| formula | symmetry | case | functional | C$_{Q}$(²⁵Mg) [MHz] | site spin magnetisation (Voronoi-cell integration) [electrons] |
|---|---|---|---|---|---|
| MgO | Fm-3m | B on Mg's site next to Sc on Mg's site, charge +1, spin 1/2, about Cs symmetry, nucleus: Mg with 6 O at 2.04 to 2.12 Å and 1 B at 2.53 Å, 2.53 Å from the atom with the most spin | r2SCAN on HSE06 geometries | -1.47 | 0.006 |
| theta-aluminum oxide | - | magnesium–hafnium complex (Mg$_{\mathrm{Al}}$–Hf$_{\mathrm{Al}}$), charge -1, spin 1/2, on the Al site with 6 O at a mean 1.93 Å and the Al site with 6 O at a mean 1.93 Å, about C1 symmetry, nucleus: Mg with 6 O at 1.97 to 2.19 Å, part of the defect, 3.15 Å from the atom with the most spin | r2SCAN on HSE06 geometries | 6.46 | 0.000 |